{"compound": "clean C54-TiSi2(001) surface", "system": "H2O adsorbed on a full inhibitor layer of acetic acid (bound by AcOH → C2H3O2* + H*; 3.2 per nm²), 1.57 nm² cell", "method": "transition-state theory on r2SCAN+rVV10", "remark": "this method missed its lab check on layers' densities and losses; includes a rearrangement of the surface; the slab has a lower form", "activation energy for molecular desorption from the Arrhenius equation at 250 °C [eV]": 0.75, "log10 of the prefactor of molecular desorption in s⁻¹ at 250 °C": 16.4, "log10 k_des (k_des in s⁻¹) for desorption of the intact molecule at 150 °C": 7.4, "log10 k_des (k_des in s⁻¹) for desorption of the intact molecule at 250 °C": 9.1, "log10 k_des (k_des in s⁻¹) for desorption of the intact molecule at 350 °C": 10.3, "log10 k_des (k_des in s⁻¹) for desorption of the intact molecule at 450 °C": 11.1}
{"compound": "molybdenum (110) surface with an ordered (2×1) oxygen adlayer in three-fold hollows at half-monolayer coverage", "system": "MoO2Cl2 adsorbed on a full inhibitor layer of (dimethylamino)trimethylsilane (bound by SiMe3(NMe2) → SiC3H9* + C2H6N*; 1.1 per nm²), less one molecule per cell,, 1.82 nm² cell", "method": "transition-state theory on r2SCAN+rVV10", "remark": "not checked against measurements; with estimated vibrations", "activation energy for molecular desorption from the Arrhenius equation at 400 °C [eV]": 2.51, "log10 of the prefactor of molecular desorption in s⁻¹ at 400 °C": 17.8, "log10 k_des (k_des in s⁻¹) for desorption of the intact molecule at 250 °C": -6.4, "log10 k_des (k_des in s⁻¹) for desorption of the intact molecule at 400 °C": -1.0, "log10 k_des (k_des in s⁻¹) for desorption of the intact molecule at 550 °C": 2.4}